We ran r2SCAN on alpha-Dy2S3 and found that its formation energy is -2.40 eV atom⁻¹. When TlZnScSe3 [Cmcm] is calculated with HSE06, the formation energy is -1.21 eV atom⁻¹. When CdS (P63mc) is measured, the formation enthalpy is -161.9 kJ/mol (single crystal, 298 K). When CdS [P6_3/mmc] is calculated with r2SCAN+rVV10, the formation energy is -0.72 eV atom⁻¹. We ran r2SCAN+rVV10 on InAlWO6 [P321] and found that its formation energy is -2.49 eV atom⁻¹. We ran r2SCAN on Ca4ThGe3 [P-31m] and found that its formation energy is -0.70 eV atom⁻¹. When Cu2Ti3O7 [P-1] is calculated with r2SCAN, the formation energy is -2.58 eV atom⁻¹. We ran r2SCAN on LaHfTaO6 [P2_12_12_1] and found that its formation energy is -3.61 eV atom⁻¹. We ran r2SCAN on Ta3Be2Si [Pnma] and found that its formation energy is -0.49 eV atom⁻¹. When PbIn2O5 [Cmcm] is calculated with r2SCAN, the formation energy is -1.47 eV atom⁻¹. We ran r2SCAN+U+rVV10 on TlFe(CO3)(TeO3) [P1] and found that its formation energy is -1.32 eV atom⁻¹. When Ni4Cu2Be3Si3 [P6_3/mmc] is calculated with r2SCAN, the formation energy is -0.28 eV atom⁻¹. We ran r2SCAN on KCdP [P63/mmc] and found that its formation energy is -0.48 eV atom⁻¹. We ran r2SCAN+rVV10 on Ba2PtHfO6 [Fm-3m] and found that its formation energy is -2.78 eV atom⁻¹. We ran r2SCAN on Li3CuHgZnSnSiS8 [P1] and found that its formation energy is -0.89 eV atom⁻¹. When Mg4Ir7Ge6 [Im-3m] is calculated with r2SCAN, the formation energy is -0.48 eV atom⁻¹. When Sc6Ge7Br [Cmcm] is calculated with r2SCAN+rVV10, the formation energy is -0.89 eV atom⁻¹.